DFT results

At the r2SCAN ΔSCF level, a defect pair of Ga replacing Si and vanadium replacing Si in 4H-silicon carbide (4H polytype, charge 0, on the Si site with 4 C at 1.89 to 1.90 Å and the Si site with 4 C at 1.88 to 1.89 Å, atom: V with 4 C at 1.87 to 1.94 Å, part of the defect) (remark: such values missed their lab check, which had only other elements) shows a V 2p core-level binding-energy shift relative to vanadium (V) on the Si site at charge +1 of -0.53 eV, an initial-state part of the V 2p shift relative to vanadium (V, which isn't a vacancy) on Si's site at charge +1 of -0.50 eV and a final-state (screening) contribution to the V 2p core-level shift relative to substitutional vanadium (V, not a vacancy) on the Si site at charge +1 of -0.03 eV.